Calculated properties

gaseous SnMe3(NHtBu), name: (tert-butylamido)trimethyltin by G0W0@ωB97X-D3(BJ)//ωB97X-D3(BJ) (remark: not checked against measurements) => binding energy of occupied level 14 counted down from the HOMO, degenerate levels counted once 22.4 eV, binding energy of occupied level 15 counted down from the HOMO, degenerate levels counted once 23.7 eV, binding energy of occupied level 16 counted down from the HOMO, degenerate levels counted once 26.8 eV
free-standing (11-20) film of 8 cation layers cut from hexagonal (P-3m1) La₂O₃, indexing cell 3.9 Å × 3.9 Å × 6.1 Å, H₂O uptake of 4 per 41 Å² per side by r2SCAN+rVV10 (remark: not checked against measurements; some molecules are loosely bound and turn easily; sensitive to the arrangement of H) => abs(E_vac(top face) − E_vac(bottom face)) 0.18 eV, ionization energy shift with respect to the bare film (referenced to the bulk band edge, average of both faces) 1.16 eV
gaseous SbH2(NEtMe), name: (ethylmethylamido)dihydridoantimony by G0W0@ωB97X-D3(BJ)//ωB97X-D3(BJ) (remark: not checked against measurements) => binding energy of occupied level 8 counted down from the HOMO, degenerate levels counted once 14.8 eV, binding energy of occupied level 9 counted down from the HOMO, degenerate levels counted once 15.7 eV, binding energy of occupied level 10 counted down from the HOMO, degenerate levels counted once 15.9 eV, binding energy of occupied level 11 counted down from the HOMO, degenerate levels counted once 18.0 eV, binding energy of occupied level 12 counted down from the HOMO, degenerate levels counted once 19.7 eV, binding energy of occupied level 13 counted down from the HOMO, degenerate levels counted once 21.8 eV
freestanding monolayer h-BN with adsorbed GeH₄, 0.74 intact molecules per nm² by r2SCAN+rVV10 => adsorption-induced deformation energy of the surface 0.00 eV, ΔE_def of the adsorbate 0.00 eV, interaction energy of the deformed adsorbate and surface -0.20 eV, non-local van der Waals contribution to the adsorption energy -0.12 eV, change in zero-point energy upon adsorption 0.02 eV, highest normal-mode wavenumber of the adsorbate in the harmonic approximation 2168 cm-1
InP, In-site Mn, defect charge -1, electron spin 5/2, local symmetry close to Td by r2SCAN on HSE06 geometries => N↑ − N↓ summed over all In atoms 0.19 electrons, N↑ − N↓ summed over all Mn atoms 4.57 electrons, N↑ − N↓ summed over all P atoms 0.24 electrons
a free-standing (110) film of 6 cation layers cut from tetragonal (P42/nmc) ZrO2, indexed on a 3.6 × 3.6 × 5.2 Å cell, with 4 H2O taken up on each face per 26 Å² cell by HSE06 on r2SCAN+rVV10 geometries (remark: the same calculation in r2SCAN+rVV10 missed its lab check; the bare film is only metastable) => energy of adsorption on the initially bare film, per H₂O (negative when energetically favoured) -1.054 eV
4H-SiC [P63mc], interstitial Mo, 4H polytype, charge +1, spin 1/2, about C3v symmetry, nucleus: Si with 4 C at 1.83 to 1.88 Å, 3.99 Å from the atom with the most spin, mean of 3 alike by HSE06 => net spin within the atom's Voronoi cell 0.005 electrons, site-projected net spin of p character (PAW sphere) -0.002 electrons, d-orbital spin population in the atom's PAW sphere 0.003 electrons
bare Cu(111) slab, Si atom (bonded to O and 3 C) of intact adsorbed SiMe3(OH), areal coverage of 1.14 per square nanometer by r2SCAN on r2SCAN+rVV10 geometries => ground-state partial charge on Si from Bader analysis 2.89 e
GeSe with an amorphous structure, one Ar atom, at one cell's bottleneck, in a ring of 11 Ge and 5 Se atoms, centred 1.83 Å from the nearest atom of the undisturbed glass, closest contact Ar to Se 3.00 Å by r2SCAN on r2SCAN+rVV10 geometries (remark: not checked against measurements; a learned potential made the glass; the top is approximate, as no saddle converged) => permeation barrier (highest point on the lowest-barrier path through the glass, relative to the free gas) 1.70 eV, diffusion energy barrier ΔE_diff (top of the easiest pathway through the glass, with the lowest-energy site as zero) 1.29 eV
amorphous indium gallium zinc oxide with an atomic ratio of In:Ga:Zn = 3:1:1, O atom (bonded to 2 Ga and 1 Zn; 3.89 Å from the defect) at interstitial H (charge -1; as a hydroxyl; nearest metals Zn at 2.5 Å, Ga at 2.7 Å, In at 2.7 Å, Zn at 2.7 Å and In at 2.9 Å) by r²SCAN (remark: such values missed their lab check; a learned potential made the glass; it may ionize in a larger cell; metals trap two of the electrons, and in HSE06 such forms are almost never as stable as charge +1) => nuclear quadrupole coupling constant C_Q of ¹⁷O 5.77 MHz, η (EFG) 0.30
Si(001)/SiO₂ interface, Si dangling bond (backed by three Si, a centre of the Pb family) near the interface, 0.9 Å into the Si from interface 1, total charge 0, reaction: Si-H + HF → Si-F + H2 by RPBE + transition-state theory with a kT/h prefactor (remark: one path at one site in one model; not checked against measurements) => log10 of the zero-point-energy-corrected forward reaction frequency in Hz (s⁻¹) at 125 °C -1.2, log10 of the zero-point-energy-corrected forward reaction frequency in Hz (s⁻¹) at 400 °C 4.8, log10(k_rev/s⁻¹) with zero-point energy correction at 125 °C -14.1, log10(k_rev/s⁻¹) with zero-point energy correction at 400 °C -2.8
Si₀.₅Ge₀.₅(100) with Si–OH and Ge–H on every dimer, alternating sides along the dimer row, surface Si atom (bonded to O, Si and Ge, and to F of the adsorbate; 1.5 Å below the adsorbate-free surface's top heavy atom) beside reacted XeF2 (split into Xe (with no bond to the surface), F (on Ge) and F (on Si)), areal coverage of 0.82 per square nanometer by r2SCAN ΔSCF on r2SCAN+rVV10 geometries (remark: its lab check passed, but had no case like this; one random arrangement of the alloy; other products may be lower) => Si 2p3/2 core-level binding energy (CLBE, from the surface's pre-adsorption vacuum level, aligned to one measured peak) 105.53 eV, Si 2p3/2 CLS relative to the substrate component 1.90 eV, initial-state term of ΔEB(Si 2p3/2) relative to the substrate line 1.04 eV, Si 2p3/2 final-state shift vs. the substrate line 0.86 eV
the reaction Ni(PF3)* → Ni* + PF3* on Ni-terminated δ-Ni2Si(100) (axes b < a < c) precovered with 8.6 SiCl per nm², 1.05 nm² cell by RPBE//rev-vdW-DF2 (remark: the layer has a lower arrangement that the search missed; the layer rearranges into a higher form than its reference, and a lower one may exist; it binds differently on the clean surface; the clean surface's value is doubtful) => TS energy shift, covered minus clean surface, gas-referenced 1.28 eV
clean ZrN(100) surface, etch step *NH2 + *NH → *N + NH3(g) (NH3 forming from NH2 and a neighbouring NH; once the site has reacted with 3 HCl), cell area 1.36 nm² by r2SCAN+rVV10 (remark: not checked against measurements; its electronic state is in doubt) => desorption energy of the volatile product 1.38 eV
CFO(a) → CF(a) + O(a) on the Ir(100) facet by RPBE//rev-vdW-DF2 (remark: not checked against measurements) => reaction energy for separately adsorbed reactants and products 0.12 eV
reaction MoCp2* + H* → Mo(Cp)* + CpH* on Mo/N-terminated β-Mo2N(001) by RPBE//rev-vdW-DF2 (remark: an adsorbate's ring lies on the surface, and has nearly left its metal; a lower path, on which other bonds change too, may exist; only an estimate, as no saddle converged) => energy barrier measured from the isolated adsorbed reactants 2.32 eV
gas-phase ligand-exchange reaction TaH₃I₂ + AlH₃ → TaH₄I + AlH₂I by collision-limit rate theory on ωB97M-V//ωB97X-D3(BJ) (remark: not checked against measurements; no saddle was found, and the real rate may be far lower; one step's saddle wasn't found in DFT; the pair may be trapped as a complex) => decadic logarithm of an upper limit on the reaction rate constant in cm³ per molecule per second at 100 °C in the high-pressure limit -13.6, decadic logarithm of an upper limit on the reaction rate constant in cm³ per molecule per second at 200 °C in the high-pressure limit -12.5, decadic logarithm of an upper limit on the reaction rate constant in cm³ per molecule per second at 300 °C in the high-pressure limit -11.7, decadic logarithm of an upper limit on the reaction rate constant in cm³ per molecule per second at 400 °C in the high-pressure limit -11.2
C [Fd-3m, No. 227], defect pair of Al on a lattice site and a C self-interstitial, charge -2, spin 1/2, about Cs symmetry, nucleus: C with 3 C at 1.32 to 1.44 Å and 1 Al at 2.04 Å, part of the defect, 1.32 Å from the atom with the most spin by HSE06 => ¹³C hyperfine tensor eigenvalue with the smallest absolute value -23.1 MHz, middle principal component of the carbon-13 HFC tensor (ordered by magnitude) -24.0 MHz, ¹³C hyperfine principal value Azz (largest in magnitude) -30.0 MHz, core spin-polarisation contribution to the ¹³C Fermi contact term 2.53 MHz
free-standing Hf₀.₅Zr₀.₅O₂ slab (parent phase: antipolar orthorhombic Pbca, orientation: (001), cation layers: 6), indexing cell: 10.0 × 5.2 × 5.1 Å, cation order: alternating Hf/Zr planes, adsorbates: none by PBEsol on r2SCAN+rVV10 geometries (remark: not checked against measurements; it may have no barrier to the lower form; only metastable) => specific surface energy (mean of both faces) 1.8 J m-2, E_rel (reference: bulk monoclinic P21/c) 524.9 meV per cation, abs(E_vac(top face) − E_vac(bottom face)) 0.00 eV
AlN (P63mc) with Y on 2.78% of the Al sites (1.3×10²¹ cm⁻³), periodic array of neutral dopants, at the undoped r2SCAN lattice by r²SCAN (remark: not checked against measurements) => mean normal strain (εxx + εyy + εzz)/3 on freeing the cell 0.584 %, stress-free strain along c 0.451 %, strain normal to the c axis if the cell were allowed to relax 0.650 %, linear lattice strain per unit dopant concentration 4.37 Å3, computed change in Eg due only to the lattice strain from the dopants -0.171 eV
H₃PO₄ + Sn(OH)(CH₃)₂(OSn(OH)₂(CH₃)) → Sn(OH)(CH₃)₂(OP(O)(OH)₂) + Sn(OH)₃(CH₃) (aqueous phase), undissociated species, c = 1 mol/L, pure H2O as implicit solvent only by PBE0-D3(BJ)/SMD//B3LYP-D4 (remark: checked against only a few measurements) => reaction free energy at 25 °C -47.7 kJ/mol
ferroelectric orthorhombic HfO₂, defect pair of Hf-site Si and Hf-site Y, charge 0, spin 1/2, about C1 symmetry, nucleus: Si with 4 O at 1.67 to 1.71 Å, part of the defect, 2.77 Å from the atom with the most spin by DD-PBE0 on HSE06 geometries (remark: a lower, rearranged state exists; the electron may be partly the host's own) => net spin within the atom's Voronoi cell -0.002 electrons
rutile TiO₂ [P4₂/mnm, No. 136], Ti-site Pd, charge +2, spin 1, about Cs symmetry, nucleus: Pd with 6 O at 1.94 to 1.97 Å, part of the defect, 1.94 Å from the atom with the most spin by DD-PBE0 on HSE06 geometries (remark: a lower, rearranged state exists) => net spin within the atom's Voronoi cell 0.194 electrons
Nb_n cluster (n = 2) adsorbed on a 1T-phase HfS₂ monolayer, adsorbed without reacting with the surface by HSE06+D3(BJ)//r2SCAN+rVV10 (remark: the same calculation in r2SCAN+rVV10 missed its lab check; the program warned about an electronic state) => energy change on going from the flat-lying to the heaped or upright form 2.65 eV